Simulation summary

Formula	Case	Theory	Remark	Energy released on binding free H and F atoms, with the system held at charge 0 throughout [eV]	Binding energy relative to a free H atom and a free F atom (positive if bound), Fermi level at the CBM of amorphous Al₂O₃ [eV]
an O vacancy with added H and F near the interface of amorphous Al2O3 on amorphous SiO2	1.2 Å into the amorphous Al2O3 from interface 1	HISS	one site in one model; includes a wider rearrangement of the stack; not checked against measurements	10.41	10.41